Computed values

rhombohedral GaInAl2O6 (#146), at 4 GPa; GGA-PBEsol; me*: 0.30 m₀
trigonal Ba2SrF6 (#164), +2.25% shear strain between [0001] and [11-20]; optB88-vdW; me*: 0.48 m₀